Simulation summary

compound  functional  remark  migration energy of the substitutional sulfur–gold vacancy complex along [1-10] [eV]  migration energy of the substitutional sulfur–gold vacancy complex along [33-2] [eV]  E_m(S_i) along [1-10], interstitial or interstitialcy [eV]  E_m(S_i) along [33-2], interstitial or interstitialcy [eV]
sulfur diffusion along the Σ11 (113)[1-10] symmetric tilt grain boundary in face-centered cubic gold  DFT-PBEsol  the same calculation in r2SCAN missed its lab check  0.62  0.77  0.57  0.68